Computed values

[LAK on r²SCAN geometries] amorphous InGaZnO4, O atom (neighbours Ga at 1.88 Å (which has 4 O), Zn at 2.09 Å (5 O), In at 2.21 Å (4 O), In at 2.36 Å (5 O); 3.15 Å from the defect) at an O vacancy (charge +1; the missing O was bonded to 2 In and 1 Zn; nearest metals In at 1.9 Å, In at 1.9 Å, Zn at 2.9 Å, Zn at 3.4 Å and Ga at 3.6 Å) (remark: a learned potential made the glass; this form is never the stable one in HSE06): s-like net spin within the atom's PAW radius = 0.009 electrons, n_p↑ − n_p↓ within the atomic PAW sphere = 0.091 electrons